Simulation summary

CHGNet 0.3.0+D3(BJ) (machine-learned potential) gives ordered Ba0.5Ca0.5TiO3 [P4/mmm] (ε_biax = -1.5% in the (001) plane) an E_strain of 5.922 meV/atom and a mean in-plane normal stress in the tension-positive convention of -5.352 GPa.
MACE-MPA-0 (machine-learned potential) predicts that a sheet of GeCrTe3 (biaxially strained in plane by +1.2%) has an E_strain of 2.443 meV/atom and an average in-plane stress (tensile positive) of 0.759 N/m.
DFT (PBEsol) predicts that YScN2 [C2/m] (ε_biax = +1% in the (001) plane) has an E_strain of 3.068 meV/atom and a mean in-plane normal stress in the tension-positive convention of 3.946 GPa.
PET-OMat-S (machine-learned potential) predicts that a sheet of TiSnS3Se (biaxially strained in plane by +2%) has an E_strain of 6.611 meV/atom and an average in-plane stress (tensile positive) of 1.317 N/m.
DFT (PBE) gives InGaAsSb [Pmm2] (+1.2% uniaxial strain along [100]) an E_strain of 0.859 meV/atom and a tension-positive uniaxial stress of 0.789 GPa.
MACE-MPA-0 (machine-learned potential) gives CoPd [P-6m2] (uniaxial ε_[0001] = +1.5%, ε_⊥ = 0) an E_strain of 2.895 meV/atom and a tension-positive uniaxial stress of 4.507 GPa.
PW91 gives Cu2ZnGeTe4 [I-42m] (+3% uniaxial strain along [001]) an E_strain of 2.955 meV/atom and a tension-positive uniaxial stress of 1.222 GPa.
MACE-MPA-0 (machine-learned potential) predicts that LaYTa2O8 [P2] (+3% shear strain between [010] and [100]) has an E_strain of 2.151 meV/atom and a shear stress of 1.702 GPa.
DFT (PBE) predicts that rhombohedral silver bismuth selenide (uniaxial strain ∥ [0001]: +3%) has an E_strain of 2.829 meV/atom and a tension-positive uniaxial stress of 1.223 GPa.
PET-OMat-S (machine-learned potential) predicts that Zr2Ni [I4/mcm] (ε_biax = +2.4% in the (001) plane) has an E_strain of 11.75 meV/atom and a mean in-plane normal stress in the tension-positive convention of 4.181 GPa.
PET-OMAD-S (machine-learned potential) predicts that niobium metal (Nb) ((001) biaxial strain, ε_∥ = +1.5%, ε_⊥ = 0) has an E_strain of 7.610 meV/atom and a mean in-plane normal stress in the tension-positive convention of 4.508 GPa.
PET-OMAD-S (machine-learned potential) gives ordered LiCl0.75Br0.25 [Cmmm] (uniaxial ε_[100] = -3%, ε_⊥ = 0) an E_strain of 3.255 meV/atom and a tension-positive uniaxial stress of -2.111 GPa.
DFT (PBEsol) gives PbSi3C4 [P3m1] (uniaxial strain ∥ [11-20]: +0.75%) an E_strain of 0.706 meV/atom and a tension-positive uniaxial stress of 2.543 GPa.
PET-OMat-S (machine-learned potential) predicts that Fe9CoPd2 [P4/mmm] (ε_biax = +0.75% in the (001) plane) has an E_strain of 0.389 meV/atom and a mean in-plane normal stress in the tension-positive convention of 0.664 GPa.
PET-MAD-S 1.6 (machine-learned potential) predicts that TaNb2W4Al [P4/mmm] (ε_biax = +1.2% in the (110) plane) has an E_strain of 4.395 meV/atom and a mean in-plane normal stress in the tension-positive convention of 3.452 GPa.
DFT (PBE) gives Ba3BPO7 [P63mc] (+1.5% uniaxial strain along [0001], other dimensions held) an E_strain of 1.206 meV/atom and a tension-positive uniaxial stress of 1.513 GPa.
rigid-ion Morse (force field) predicts that Sr2ZrTiO6 [Fm-3m] (-2% uniaxial strain along [001]) has an E_strain of 4.062 meV/atom and a tension-positive uniaxial stress of -5.115 GPa.
BLYP+D3 predicts that Mg2Cd2Zn3O7 [R3m] (ε_biax = +2.4% in the (0001) plane) has an E_strain of 8.756 meV/atom and a mean in-plane normal stress in the tension-positive convention of 4.151 GPa.
SevenNet-l3i5 (machine-learned potential) gives PbGe4 [I-4m2] ((001) biaxial strain, ε_∥ = +3.6%, ε_⊥ = 0) an E_strain of 22.28 meV/atom and a mean in-plane normal stress in the tension-positive convention of 3.328 GPa.
GFN1-xTB (tight binding) predicts that WSSe [P-6m2] (ε_biax = +1.6% in the (0001) plane) has an E_strain of 6.144 meV/atom and a mean in-plane normal stress in the tension-positive convention of 3.322 GPa.
MEAM (force field) gives Mn3Fe3Ni4 [P4/mmm] (uniaxial ε_[110] = +3.6%, ε_⊥ = 0) an E_strain of 9.336 meV/atom and a tension-positive uniaxial stress of 6.864 GPa.
CHGNet 0.3.0+D3(BJ) (machine-learned potential) predicts that AlBNP [P-6m2] (uniaxial ε_[11-20] = +2%, ε_⊥ = 0) has an E_strain of 2.443 meV/atom and a tension-positive uniaxial stress of 5.263 GPa.
PET-OMat-S (machine-learned potential) predicts that GaAlNP [P3m1] (shear strain of +1.5% between the [11-20] and [1-100] directions) has an E_strain of 0.724 meV/atom and a shear stress of 0.978 GPa.
PET-OMat-S (machine-learned potential) gives GaBP2 [P3m1] (ε_biax = +1.6% in the (0001) plane) an E_strain of 5.455 meV/atom and a mean in-plane normal stress in the tension-positive convention of 3.311 GPa.